Simulation summary

| crystal | symmetry | case | theory | dilute heat of solution of Cu [eV] | Cu dissolution enthalpy under solute-saturated conditions [eV] | misfit volume of Cu [Å3] | heat of solution at saturation minus that from the element [eV] |
|---|---|---|---|---|---|---|---|
| tetragonal iron hemiboride | - | dilute Cu dopant | DFT-r2SCAN | 0.69 | 0.69 | 0.1 | 0.00 |
| Re<sub>2</sub>B<sub>3</sub> | P-6m2, hexagonal | dilute Cu dopant | DFT-r2SCAN | 3.09 | 3.09 | -0.9 | 0.00 |